PET-MAD-S 1.6 (machine-learned potential) gives Pd<sub>2</sub>ScY in P4/mmm a G<sub>H</sub> of 30.02 GPa, a Young's modulus (Voigt–Reuss–Hill average) of 80.62 GPa, an elastic stiffness c11 of 128.7 GPa, an elastic stiffness c12 of 59.61 GPa, an elastic stiffness c13 of 65.95 GPa and an elastic stiffness c33 of 129.8 GPa. SevenNet-l3i5 (machine-learned potential) predicts that Ag<sub>5</sub>Mg<sub>2</sub>Pd<sub>5</sub> in C2/m has a G<sub>H</sub> of 29.98 GPa, a Young's modulus (Voigt–Reuss–Hill average) of 82.11 GPa, a maximum zone-centre phonon frequency ω<sub>max</sub> of the modelled cell of 234.0 cm^-1, a VRH Poisson's ratio of 0.370, a longitudinal wave velocity of the polycrystalline aggregate of 3.961 km s⁻¹ and a polycrystalline shear wave velocity of 1.802 km s⁻¹. PET-OMat-S (machine-learned potential) gives AlCuLa<sub>2</sub>Pd<sub>5</sub> in Cm a G<sub>H</sub> of 30.61 GPa, a Young's modulus (Voigt–Reuss–Hill average) of 83.23 GPa, a maximum zone-centre phonon frequency ω<sub>max</sub> of the modelled cell of 341.6 cm^-1, a VRH Poisson's ratio of 0.360, a longitudinal wave velocity of the polycrystalline aggregate of 4.005 km s⁻¹ and a polycrystalline shear wave velocity of 1.875 km s⁻¹. GGA-PBEsol predicts that F<sub>6</sub>Ni<sub>2</sub>Sr in P-31m has a G<sub>H</sub> of 27.11 GPa, a Young's modulus (Voigt–Reuss–Hill average) of 72.85 GPa, an elastic stiffness c11 of 116.2 GPa, an elastic stiffness c12 of 66.69 GPa, an elastic stiffness c13 of 61.84 GPa and an elastic stiffness c33 of 92.93 GPa. PET-OMAD-S (machine-learned potential) predicts that Bi<sub>2</sub>PdY in P4/nmm has a G<sub>H</sub> of 27.68 GPa, a Young's modulus (Voigt–Reuss–Hill average) of 73.35 GPa, an elastic stiffness c11 of 107.5 GPa, an elastic stiffness c12 of 55.35 GPa, an elastic stiffness c13 of 50.83 GPa and an elastic stiffness c33 of 100.5 GPa. r²SCAN gives ordered RbNa<sub>0.5</sub>Li<sub>0.5</sub>Te in P-4m2 a G<sub>H</sub> of 9.60 GPa, a Young's modulus (Voigt–Reuss–Hill average) of 24.55 GPa, an elastic stiffness c11 of 33.89 GPa, an elastic stiffness c12 of 8.76 GPa, an elastic stiffness c13 of 13.53 GPa and an elastic stiffness c33 of 26.96 GPa. PET-OMat-S+D3(BJ) (machine-learned potential) predicts that H<sub>4</sub>PtSr in Immm has a G<sub>H</sub> of 22.79 GPa, a Young's modulus (Voigt–Reuss–Hill average) of 59.08 GPa, a VRH Poisson's ratio of 0.296, a longitudinal wave velocity of the polycrystalline aggregate of 3.424 km s⁻¹, a polycrystalline shear wave velocity of 1.843 km s⁻¹ and a Debye temperature Θ<sub>D</sub> from the average sound velocity of 268.9 K. SevenNet-l3i5 (machine-learned potential) gives Co<sub>2</sub>Ni<sub>6</sub>ScTi<sub>3</sub> in Cm a G<sub>H</sub> of 61.11 GPa, a Young's modulus (Voigt–Reuss–Hill average) of 163.3 GPa, a maximum zone-centre phonon frequency ω<sub>max</sub> of the modelled cell of 367.5 cm^-1, a mixing energy relative to ScTi<sub>3</sub>Co<sub>8</sub> and ScTi<sub>3</sub>Ni<sub>8</sub> in the R3m structure of 4.757 meV per atom, a VRH Poisson's ratio of 0.336 and a longitudinal wave velocity of the polycrystalline aggregate of 5.848 km s⁻¹. SevenNet-0 (machine-learned potential) predicts that NiY<sub>2</sub>Zn in P4/mmm has a G<sub>H</sub> of 18.74 GPa, a Young's modulus (Voigt–Reuss–Hill average) of 51.24 GPa, an elastic stiffness c11 of 107.5 GPa, an elastic stiffness c12 of 60.40 GPa, an elastic stiffness c13 of 44.73 GPa and an elastic stiffness c33 of 78.61 GPa. SevenNet-l3i5 (machine-learned potential) gives AlBa<sub>2</sub>OSr in P4/mmm a G<sub>H</sub> of 15.79 GPa, a Young's modulus (Voigt–Reuss–Hill average) of 40.33 GPa, an elastic stiffness c11 of 54.36 GPa, an elastic stiffness c12 of 15.47 GPa, an elastic stiffness c13 of 20.24 GPa and an elastic stiffness c33 of 50.18 GPa. SevenNet-l3i5 (machine-learned potential) predicts that CN<sub>4</sub>Nb<sub>4</sub>Ta in I4mm has a G<sub>H</sub> of 97.27 GPa, a Young's modulus (Voigt–Reuss–Hill average) of 261.8 GPa, an elastic stiffness c11 of 415.1 GPa, an elastic stiffness c12 of 279.7 GPa, an elastic stiffness c13 of 190.0 GPa and an elastic stiffness c33 of 406.1 GPa. PET-OMat-S (machine-learned potential) gives C<sub>4</sub>Ca<sub>2</sub>Fe<sub>3</sub>Mn in C2 a G<sub>H</sub> of 84.81 GPa, a Young's modulus (Voigt–Reuss–Hill average) of 220.9 GPa, a maximum zone-centre phonon frequency ω<sub>max</sub> of the modelled cell of 778.9 cm^-1, a mixing energy relative to CaFe<sub>2</sub>C<sub>2</sub> and CaMn<sub>2</sub>C<sub>2</sub> in the Fddd structure of -0.079 meV per atom, a VRH Poisson's ratio of 0.302 and a longitudinal wave velocity of the polycrystalline aggregate of 7.625 km s⁻¹. HISS predicts that CuK<sub>2</sub>P<sub>2</sub>Rb<sub>3</sub> in R-3m has a G<sub>H</sub> of 9.54 GPa, a Young's modulus (Voigt–Reuss–Hill average) of 24.78 GPa, an elastic stiffness c11 of 38.35 GPa, an elastic stiffness c12 of 15.01 GPa, an elastic stiffness c13 of 5.94 GPa and an elastic stiffness c33 of 54.22 GPa. PET-OMat-S (machine-learned potential) gives AsFe<sub>5</sub>Sb<sub>3</sub> in Imm2 a G<sub>H</sub> of 46.96 GPa, a Young's modulus (Voigt–Reuss–Hill average) of 120.2 GPa, a maximum zone-centre phonon frequency ω<sub>max</sub> of the modelled cell of 278.5 cm^-1, a mixing energy relative to Fe<sub>5</sub>Sb<sub>4</sub> and Fe<sub>5</sub>As<sub>4</sub> in the Imm2 structure of 22.93 meV per atom, a VRH Poisson's ratio of 0.279 and a longitudinal wave velocity of the polycrystalline aggregate of 4.304 km s⁻¹. SevenNet-0 (machine-learned potential) predicts that CoFe<sub>5</sub>MnNi<sub>5</sub> in P4mm has a G<sub>H</sub> of 58.98 GPa, a Young's modulus (Voigt–Reuss–Hill average) of 157.6 GPa, an elastic stiffness c11 of 249.8 GPa, an elastic stiffness c12 of 78.56 GPa, an elastic stiffness c13 of 140.2 GPa and an elastic stiffness c33 of 236.6 GPa. SevenNet-0 (machine-learned potential) gives NbCoGe in F-43m a G<sub>H</sub> of 30.61 GPa, a Young's modulus (Voigt–Reuss–Hill average) of 86.14 GPa, an elastic stiffness c11 of 200.7 GPa, an elastic stiffness c12 of 131.8 GPa, an elastic stiffness c44 of 28.29 GPa and a VRH Poisson's ratio of 0.407. MACE-MPA-0 (machine-learned potential) predicts that La<sub>2</sub>Ni<sub>4</sub>P<sub>3</sub> in I-4m2 has a G<sub>H</sub> of 50.80 GPa, a Young's modulus (Voigt–Reuss–Hill average) of 133.8 GPa, an elastic stiffness c11 of 197.0 GPa, an elastic stiffness c12 of 83.93 GPa, an elastic stiffness c13 of 82.11 GPa and an elastic stiffness c33 of 202.6 GPa. MACE-MPA-0 (machine-learned potential) predicts that Rb3CoH6 in Fm-3m has a G<sub>H</sub> of 12.64 GPa, a Young's modulus (Voigt–Reuss–Hill average) of 32.51 GPa, an elastic stiffness c11 of 43.39 GPa, an elastic stiffness c12 of 16.26 GPa, an elastic stiffness c44 of 12.06 GPa and a VRH Poisson's ratio of 0.286. PET-MAD-S 1.6 (machine-learned potential) gives SnSi8C in R3m a G<sub>H</sub> of 48.03 GPa, a Young's modulus (Voigt–Reuss–Hill average) of 122.0 GPa, a VRH Poisson's ratio of 0.270, an empirically predicted hardness H<sub>V</sub> of 7.252 GPa, a longitudinal wave velocity of the polycrystalline aggregate of 7.067 km s⁻¹ and a polycrystalline shear wave velocity of 3.970 km s⁻¹. r²SCAN gives AsBa<sub>2</sub>BiH<sub>2</sub>Mg<sub>2</sub> in P2<sub>1</sub>/m a G<sub>H</sub> of 23.71 GPa, a Young's modulus (Voigt–Reuss–Hill average) of 57.86 GPa, a VRH Poisson's ratio of 0.220, a longitudinal wave velocity of the polycrystalline aggregate of 3.611 km s⁻¹, a polycrystalline shear wave velocity of 2.163 km s⁻¹ and a Debye temperature Θ<sub>D</sub> from the average sound velocity of 243.8 K. PET-MAD-S 1.6 (machine-learned potential) gives Ba<sub>3</sub>Bi<sub>2</sub>Cl<sub>3</sub>SbSr<sub>3</sub> in Cm a G<sub>H</sub> of 11.92 GPa, a Young's modulus (Voigt–Reuss–Hill average) of 30.29 GPa, a maximum zone-centre phonon frequency ω<sub>max</sub> of the modelled cell of 135.3 cm^-1, a mixing energy relative to BaSrSbCl and BaSrBiCl in the R3m structure of 1.191 meV per atom, a VRH Poisson's ratio of 0.271 and a longitudinal wave velocity of the polycrystalline aggregate of 2.826 km s⁻¹. PET-OMAD-S (machine-learned potential) predicts that ordered Cu<sub>2</sub>ZnSiTe<sub>3.5</sub>Se<sub>0.5</sub> in P1 has a G<sub>H</sub> of 24.01 GPa, a Young's modulus (Voigt–Reuss–Hill average) of 63.24 GPa, a maximum zone-centre phonon frequency ω<sub>max</sub> of the modelled cell of 349.6 cm^-1, a mixing energy relative to Cu<sub>2</sub>ZnSiTe<sub>4</sub> and Cu<sub>2</sub>ZnSiSe<sub>4</sub> in the P1 structure of 7.361 meV per atom, a VRH Poisson's ratio of 0.317 and a longitudinal wave velocity of the polycrystalline aggregate of 3.946 km s⁻¹. r²SCAN gives Li2InGaS4 in I-4 a G<sub>H</sub> of 20.37 GPa, a Young's modulus (Voigt–Reuss–Hill average) of 52.97 GPa, an elastic stiffness c11 of 59.44 GPa, an elastic stiffness c12 of 30.64 GPa, an elastic stiffness c13 of 39.05 GPa and an elastic stiffness c33 of 63.37 GPa. MACE-MPA-0+D3(BJ) (machine-learned potential) gives aluminium niobate in P2/c a G<sub>H</sub> of 80.41 GPa, a Young's modulus (Voigt–Reuss–Hill average) of 211.4 GPa, a VRH Poisson's ratio of 0.315, a longitudinal wave velocity of the polycrystalline aggregate of 7.750 km s⁻¹, a polycrystalline shear wave velocity of 4.029 km s⁻¹ and a Debye temperature Θ<sub>D</sub> from the average sound velocity of 617.5 K. MACE-MPA-0 (machine-learned potential) predicts that ordered YbNi<sub>2</sub>As<sub>1.5</sub>P<sub>0.5</sub> in Amm2 has a G<sub>H</sub> of 46.24 GPa, a Young's modulus (Voigt–Reuss–Hill average) of 120.7 GPa, a maximum zone-centre phonon frequency ω<sub>max</sub> of the modelled cell of 334.0 cm^-1, a mixing energy relative to YbNi<sub>2</sub>P<sub>2</sub> and YbNi<sub>2</sub>As<sub>2</sub> in the I4/mmm structure of -0.293 meV per atom, a VRH Poisson's ratio of 0.305 and a longitudinal wave velocity of the polycrystalline aggregate of 4.312 km s⁻¹. PET-OMat-S (machine-learned potential) gives magnesium boronitride in P6<sub>3</sub>/m a G<sub>H</sub> of 85.98 GPa, a Young's modulus (Voigt–Reuss–Hill average) of 211.2 GPa, an elastic stiffness c11 of 273.7 GPa, an elastic stiffness c12 of 57.24 GPa, an elastic stiffness c13 of 86.34 GPa and an elastic stiffness c33 of 173.3 GPa. SOGGA11 gives Cs5AuAs2 in R-3m a G<sub>H</sub> of 1.51 GPa, a Young's modulus (Voigt–Reuss–Hill average) of 4.25 GPa, an elastic stiffness c11 of 11.07 GPa, an elastic stiffness c12 of 9.66 GPa, an elastic stiffness c13 of 5.39 GPa and an elastic stiffness c33 of 9.10 GPa. GGA-PBEsol gives Mo3Zn2N in P4132 a G<sub>H</sub> of 112.4 GPa, a Young's modulus (Voigt–Reuss–Hill average) of 292.8 GPa, an elastic stiffness c11 of 379.9 GPa, an elastic stiffness c12 of 180.8 GPa, an elastic stiffness c44 of 121.9 GPa and a VRH Poisson's ratio of 0.303. SevenNet-0 (machine-learned potential) gives AsRh<sub>2</sub>SiSr in I4mm a G<sub>H</sub> of 28.38 GPa, a Young's modulus (Voigt–Reuss–Hill average) of 77.52 GPa, an elastic stiffness c11 of 149.8 GPa, an elastic stiffness c12 of 80.26 GPa, an elastic stiffness c13 of 74.77 GPa and an elastic stiffness c33 of 116.0 GPa. MEAM (force field) gives Co<sub>2</sub>Mn<sub>3</sub> in C2/c a G<sub>H</sub> of 48.88 GPa, a Young's modulus (Voigt–Reuss–Hill average) of 133.6 GPa, a VRH Poisson's ratio of 0.366, a longitudinal wave velocity of the polycrystalline aggregate of 5.351 km s⁻¹, a polycrystalline shear wave velocity of 2.458 km s⁻¹ and a Debye temperature Θ<sub>D</sub> from the average sound velocity of 364.2 K. SevenNet-l3i5 (machine-learned potential) gives C<sub>2</sub>OZr<sub>6</sub> in Pnnm a G<sub>H</sub> of 51.09 GPa, a Young's modulus (Voigt–Reuss–Hill average) of 136.1 GPa, a VRH Poisson's ratio of 0.332, a longitudinal wave velocity of the polycrystalline aggregate of 5.596 km s⁻¹, a polycrystalline shear wave velocity of 2.809 km s⁻¹ and a Debye temperature Θ<sub>D</sub> from the average sound velocity of 366.7 K. PET-OMAD-S (machine-learned potential) gives GaHfTiZn in I-4m2 a G<sub>H</sub> of 53.13 GPa, a Young's modulus (Voigt–Reuss–Hill average) of 138.2 GPa, an elastic stiffness c11 of 182.5 GPa, an elastic stiffness c12 of 62.42 GPa, an elastic stiffness c13 of 94.78 GPa and an elastic stiffness c33 of 171.9 GPa.